First-principles data

formula & case & functional & remark & result \\
\hline
bare amorphous InGaZnO4 & Si atom (bonded to N and 3 C; one of 2 alike) of intact adsorbed SiMe3(NHSiMe3), coverage 0.86 per nm² & PBEsol ΔSCF on r2SCAN+rVV10 geometries & not checked against measurements; one small patch, and a learned potential made the glass; a bond of the surface opens & core-level Si 2p3/2 binding-energy shift (relative to Si bonded to N and 3 C in gaseous SiMe3(NHSiMe3)) 0.69 eV \\
bare α-quartz SiO2(0001), closed by siloxane bridges & recoil ejection of Si from the surface, 26.31 eV primary knock-on atom Si, 0.63 Å deeper than the outermost atom, 4 Si–O bonds to the slab, directed along the normal toward vacuum, 1.44 nm² cell, 0 K, one simulation & r2SCAN molecular dynamics & - & ΔPE at 37.79 fs 18.90 eV; ΔPE at 48.19 fs 20.35 eV; ΔPE at 58.22 fs 21.25 eV; ΔPE at 71.94 fs 22.04 eV; ΔPE at 84.36 fs 22.69 eV \\